DFT results

the learned potential PET-OMATPES, at its own relaxed structure and not DFT's run on Gd8C8Br3 (Pmm2) finished: volume after relaxation with a machine learning potential = 20.28 Å³/atom, MLFF-predicted E_form after MLFF relaxation = -0.790 eV atom⁻¹, energy relative to competing phases from a machine-learning potential at its own optimized geometries = 43 meV atom⁻¹
r²SCAN+U run on Mn3O2(PO4)2 (P-1) finished: highest magnetic moment on any atom = 3.31 μB, μ_0M = 0.00 T, lowest energy among non-FM spin configurations, referenced to FM = -17 meV per magnetic atom
r²SCAN+rVV10 run on ilmenite-type GeMnO3 (#148) finished: magnetic moment per atom = 0.00 μ_B/atom
r²SCAN+U run on FeGdO3 (#62) finished: magnetic moment per atom = 0.00 μ_B/atom [observed: saturation moment per atom = 0.0098 μB (orthoferrite, in a saturating field, weak ferromagnetic moment of canted antiferromagnet)]
r2SCAN meta-GGA run on Fe3NiO8V2 (#12) finished: volume = 10.4 Å³/atom
r²SCAN+U run on Cr8O21 (#1) finished: magnetic moment per atom = 0.00 μ_B/atom
r2SCAN meta-GGA run on Al3Ta4V5 (#38) finished: volume = 15.2 Å³/atom
r²SCAN+U run on FeMn2O6 (#136) (remark: the magnetic order is undecided) finished: highest magnetic moment on any atom = 3.37 μB, μ_0M = 0.27 T, lowest energy among non-FM spin configurations, referenced to FM = -8.4 meV per magnetic atom
r2SCAN meta-GGA run on BaPtSb (#194) finished: K_0 = 64 GPa
r2SCAN meta-GGA run on LuCoGa (P-62m) finished: ρ = 10.14 g cm⁻³, ΔE vs. competing phases = 72 meV atom⁻¹, crystal binding energy relative to isolated atoms = 4.36 eV atom⁻¹, DOS at the Fermi level = 0.52 per eV per atom
r²SCAN+U+rVV10 run on Rb2AgFeCl6 (R-3m) finished: ρ = 3.47 g cm⁻³, ΔE vs. competing phases = 16 meV atom⁻¹
r2SCAN meta-GGA run on SSe5Y4 (#26) finished: ρ = 5.40 g cm⁻³, ΔE vs. competing phases = 28 meV atom⁻¹, crystal binding energy relative to isolated atoms = 5.41 eV atom⁻¹
PBE+U linear response run on CsCu2F7 (#123), transition: Néel finished: Curie-Weiss temperature from linear response = -938 K, magnon bandwidth from linear-response theory = 414 meV, spin-wave velocity (linear response) = 156.2 km s⁻¹
r²SCANh run on CaHfLu2O6 (#2) finished: ΔE_f = -3.73 eV atom⁻¹
r²SCAN+rVV10 run on Na2B3O (I4/mmm) finished: K_0 = 109 GPa
r²SCAN+rVV10 run on Bi2CdSe4 (C2/m) finished: ρ = 7.31 g cm⁻³, crystal binding energy relative to isolated atoms = 2.98 eV atom⁻¹